Simulation summary

Calculations on the strontium palladium antimonide SrPdSb in No. 194 with HISS yield a near-Fermi-level density of states (DOS, window half-width ≈ 0.4 eV) of 0.508 states/eV per atom.
Calculations on CaPdIn5 in P4/mmm with vdW-DF3-opt2 yield a near-Fermi-level density of states (DOS, window half-width ≈ 0.4 eV) of 0.370 states/eV per atom.
With BEEF-vdW, we obtain for the Ge_Sn defect in intermetallic MoRh6Sn in No. 123 (1 in 4) a near-Fermi-level density of states (DOS, window half-width ≈ 0.4 eV) of 0.742 states/eV per atom.
With DFT-r2SCAN, we obtain for the Co_Ag^{×} defect in intermetallic CoAgAl2 in No. 225 (32-atom cell) a near-Fermi-level density of states (DOS, window half-width ≈ 0.4 eV) of 0.558 states/eV per atom.
With BEEF-vdW, we obtain for Pb2CdS2Se in I4/mmm a near-Fermi-level density of states (DOS, window half-width ≈ 0.4 eV) of 0.115 states/eV per atom.
Calculations on the calcium iridium oxide Ca5Ir3O12 in No. 189 with DFT-HSE06 yield a near-Fermi-level density of states (DOS, window half-width ≈ 0.4 eV) of 0.286 states/eV per atom.
Calculations on intermetallic BaCu2Ga5 in No. 12 with DFT-PBEsol yield a near-Fermi-level density of states (DOS, window half-width ≈ 0.4 eV) of 0.317 states/eV per atom.
With MVS, we obtain for the Ga_Cu defect in intermetallic Cu2Al3 in No. 164 (1 in 12) a near-Fermi-level density of states (DOS, window half-width ≈ 0.4 eV) of 0.230 states/eV per atom.
Calculations on the Bi_Ca defect in calcium titanium oxide CaTi2O4 in No. 63 (1 in 6) with MS0 yield a near-Fermi-level density of states (DOS, window half-width ≈ 0.4 eV) of 0.396 states/eV per atom.
Calculations on the Mn_Ni defect in ε-Ni3N (1 in 18) with DFT-PBEsol yield a near-Fermi-level density of states (DOS, window half-width ≈ 0.4 eV) of 0.713 states/eV per atom, a degree of spin polarisation around E_F of -3.25 %, a net μ_spin per cell of 2.797 μ_B and a highest spin moment of any atom of 2.181 μ_B.
Calculations on the calcium carbide CaC12 in No. 191 with r²SCAN+D3(BJ) yield a near-Fermi-level density of states (DOS, window half-width ≈ 0.4 eV) of 0.177 states/eV per atom.
Calculations on the Sb_Zr^{×} defect (8-fold site) in zirconium antimonide Zr5Sb3 in No. 193 (48-atom cell) with DFT-r2SCAN yield a near-Fermi-level density of states (DOS, window half-width ≈ 0.4 eV) of 0.765 states/eV per atom.